Within r²SCAN+rVV10, AuCeFrTe3 (Cmcm) is found to have a Ce 5d orbital occupancy per atom of 2.3, a Ce 4f orbital occupancy per atom of 1.1, a VBM-referenced center of mass of the occupied Ce 4f partial DOS of -0.71 eV, an Au 5d orbital occupancy per atom of 9.7, a VBM-referenced center of mass of the occupied Au 5d partial DOS of -3.90 eV and a Te 5s orbital occupancy per atom of 1.7.
Sn-119 Mossbauer data on SnIr5Ca2Si2 (P4/mbm) was studied in r2SCAN, where its Sn isomer shift relative to CaSnO3 or SnO2 equals 1.36 mm/s, its Mössbauer quadrupole splitting of tin equals -0.70 mm/s, its principal component of the electric field gradient at the tin site equals 8.50 ×10²¹ V/m² and its asymmetry parameter η of the Sn EFG tensor equals 0.00.
Within r2SCAN, Ni4Co3Mo (I4/mmm) is found to have a rigidity modulus of 103 GPa, a modulus of elasticity in tension of 267 GPa, a Poisson's ratio ν of 0.30, a crystallographic density Dx of 9.43 g cm⁻³, a hydrostatic bulk modulus of 223 GPa and a universal anisotropy index A^U of 1.5.
KGe2N3 (Cmc2_1) was studied in r2SCAN, where its heat of formation equals -0.27 eV per atom.
VK2PN4 (I-4) was studied in r2SCAN, where its principal component of the electric field gradient at the nitrogen site equals 2.35 ×10²¹ V/m², its asymmetry parameter η of the N EFG tensor equals 0.23, its magnitude of CQ(N) equals 1.16 MHz and its N NQR frequency ν_NQR (highest line) equals 0.936 MHz.
Al3Ni9C (P4/mmm) was studied in r2SCAN, where its Ni 3d orbital occupancy per atom equals 8.8, its EF-referenced center of mass of the occupied Ni 3d partial DOS equals -2.26 eV, its Al 3p orbital occupancy per atom equals 2.4, its EF-referenced center of mass of the occupied Al 3p partial DOS equals -4.41 eV, its C 2p orbital occupancy per atom equals 3.5 and its EF-referenced center of mass of the occupied C 2p partial DOS equals -6.64 eV.
Within r2SCAN, CaPtIn3 (I4mm) is found to have a principal component of the electric field gradient at the calcium site of 2.84 ×10²¹ V/m², an asymmetry parameter η of the Ca EFG tensor of 0.00, a magnitude of CQ(Ca) of 2.80 MHz and a Ca NQR frequency ν_NQR (highest line) of 0.600 MHz.
Within r2SCAN, Au4Pd4Sc (I4/mmm) is found to have a calculated SOC-corrected band gap of 0.00 eV.